Simulation summary

* trigonal AlSc3N4 [P3m1], in the unit cell of In3AlN4: hybrid DFT (HSE06) theoretical smallest direct gap 4.243 eV
* tetragonal SiGe [I-4m2], +2% uniaxial deformation along [110]: DFT-PBEsol theoretical smallest direct gap 0.335 eV